DFT results

Formula	Symmetry	Case	Functional	Result
Sn2CO6	C2	-	GGA-PBEsol	volume 11.8 Å³ per atom
NbAg3O4	C2/c	-	MACE-MPA-0 (machine-learned potential)	bulk modulus 36 GPa
ordered GeS0.5Se0.5	R3m	-	DFT-LDA	volume 20.1 Å³ per atom
Nb2SrBa3O9	P-3m1	under biaxial strain of +1.5% in the (0001) plane	DFT-LDA	calculated band gap 2.73 eV